DFT results

| Formula | Space group | Method | Remark | Formation energy referenced to the P4mm phases of Ru3Mo3Ni2 and Ru3Ta3Ni2 [meV per atom] |
|---|---|---|---|---|
| orthorhombic Mo5 Ni4 Ru6 Ta1 | Fmm2, no. 42 | DFT-HSE06 | doubtful: it includes the strain energy of another functional's geometry | -6.952 |